Crystal	Case	Method	Remark	Result
α-cristobalite SiO2(101) with 4.9 single silanols per nm²	reaction O-AlEt(OH)* + H2O → O-Al(OH)2* + C2H6 (co-reactant's ligand exchange; following O-H* + AlEt3 → O-AlEt2* + C2H6 and then O-AlEt2* + H2O → O-AlEt(OH)* + C2H6; the grafted Al is bonded to one O and one OH of the surface), 1.63 nm² cell	RPBE//r²SCAN+rVV10	not checked against measurements; includes a rearrangement of the surface	adsorption energy prior to reaction (negative values indicate binding) -0.81 eV
Si(100)-(2×1), with one Cl on each dimer atom	etch step (*Ge)(*Si)(*SiCl)SiCl + Cl(g) → (*Ge)(*SiCl)SiCl2 + *Si• (Cl• breaking the Si-Si back bond; Ge in place of one of the site's Si neighbours), 1.18 nm² cell	r²SCAN+rVV10	not checked against measurements; without the halogen atom's spin-orbit coupling	pre-reaction adsorption energy, negative for a bound state -0.28 eV; reaction energy relative to the separated reactants -1.46 eV
Ge(111), with one H on each top Ge atom	etch step I2(g) → I (on its neighbour I) + I (on the site's own Ge), with the surface's Ge-I parted (the first reaction of I2 near the Ge-Ge back bond of (*Ge)GeI3; once the site has reacted with 2 HI), 1.25 nm² cell	RPBE//r²SCAN+rVV10	not checked against measurements	pre-reaction adsorption energy, negative for a bound state 0.01 eV; reaction energy relative to the separated reactants 0.00 eV
β-Si3N4(0001) functionalized with 6.0 NH2 and 6.0 NH per square nanometer	reaction Ga-N-H* + SiH2Cl2 → Ga-N-SiH2Cl* + HCl (next cycle's ligand exchange; following N-H* + GaMe3 → N-GaMe2* + CH4 and then N-GaMe2* + NH3 → N-GaMe(NH2)* + CH4 and then N-GaMe(NH2)* + NH3 → N-Ga(NH2)2* + CH4; the grafted Ga is bonded to one N and one NH2 of the surface), periodic cell with a 1.50 nm² cross section	r²SCAN+rVV10	not checked against measurements	adsorption energy prior to reaction (negative values indicate binding) -1.42 eV; energy of the separated products relative to the separated reactants -0.06 eV; E(separated products) − E(separated reactants) at the best site found -0.15 eV; energy of the adsorbed products relative to the separated reactants, prior to desorption -1.21 eV; energy required to desorb the gaseous product 1.15 eV